First-principles data

Calculations on a (0001)-oriented surface of β-silicon nitride [P63/m, #176] (5.8 Å thin film) with PBE (remark: doubtful: it includes the strain energy of another functional's geometry) yield a γ_surf of 2.72 J/m^2. Experimentally, Si3N4 (phase not stated) has a mean surface energy of 1.8 J/m² (clean powder surface). With PBE, we obtain for trigonal Co3Ag3Cu3In2Pd [P3m1, #156] (remark: doubtful: it includes the strain energy of another functional's geometry) a mixing energy relative to CoAgCuIn and CoAgCuPd in the P3m1 structure of -27.48 meV per atom. With MACE-MPA-0+D3(BJ) (machine-learned potential), we obtain for a neutral Al vacancy in AlTaO4 [Pbcn] (48-atom cell, from the pure elements) a formation enthalpy of 12.21 eV. With HSE06, we obtain for a (1 1 0)-oriented surface of tetragonal ordered Sc0.5Al0.5N [P4/mmm, #123] (12.8 Å thin film) a CBM depth below vacuum of 1.83 eV. With PBEsol, we obtain for a (0 0 1)-oriented surface of cubic neodymium monoxide (NdO) [Fm-3m, #225] (5.0 Å thin film) (remark: doubtful: it includes the strain energy of another functional's geometry) a γ_surf of 1.18 J/m^2. Calculations on tetragonal Sr2ZrTiO6 [I4/m, #87] with rigid-ion Morse (force field) yield an atomic volume of 13.1 Å3/atom. With PBEsol, we obtain for N substituting for S (site 4 of 8) in Na3LiS4 [P3m1] (12.5% N) a total magnetic moment per cell of 1 μ_B and a largest local spin magnetic moment μ_spin of 0.446 μ_B. With CHGNet 0.3.0 (machine-learned potential), we obtain for a (1 1 0)-oriented surface of beta-thorium tetrachloride (9.0 Å thin film) a γ_surf of 0.15 J/m^2. With revPBE+D3(BJ), we obtain for the point defect As_S (site 2 of 6) in orthorhombic ordered Cd0.5Hg0.5S [Pmm2, #25] (As doping level: 8.33%) (remark: doubtful) a total magnetic moment per cell of 0.334 μ_B and a largest local spin magnetic moment μ_spin of 0.192 μ_B. Calculations on the point defect Sn_Ga (site 4 of 4) in rhombohedral ordered Ga0.8Al0.2P [R3m, #160] (Sn doping level: 25%) with LDA (remark: doubtful) yield a calculated maximum bandgap in the neighbourhood of the Fermi energy of 0.714 eV. Calculations on the (001) surface of FeB [Cmcm] (7.4 Å film) with PET-OMat-S (machine-learned potential) yield a γ_surf of 3.03 J/m^2. With PBEsol, we obtain for a (1 0 0)-oriented surface of orthorhombic Pd2GaSb [Pmn21, #31] (5.6 Å thin film) a N(E) within ~0.2 eV of E_F of 0.558 states/eV per atom. With PBEsol, we obtain for the (0001) surface of Ti [P6/mmm] (10.3 Å film) a γ_surf of 2.67 J/m^2. Experiment gives Ti (P63/mmc) a mean surface energy of 1.7 J/m². Calculations on a (0 0 1)-oriented surface of monoclinic sodium antimonite (NaSbO2) [C2/c, #15] (10.9 Å thin film) with r2SCAN yield a γ_surf of 0.48 J/m^2. With PET-OMAD-S (machine-learned potential), we obtain for orthorhombic TiNbGe4 [F222, #22] a modulus of rigidity (Hill average) of 94.52 GPa and a Young's modulus (Voigt–Reuss–Hill average) of 228.6 GPa. Calculations on the neutral point defect V_O (next to 2 Nb) in tetragonal Sr2NbTiO6 [P4/mmm, #123] (30-atom host supercell, chemical potentials taken from the elemental phases) with PBEsol yield a formation enthalpy of 6.31 eV.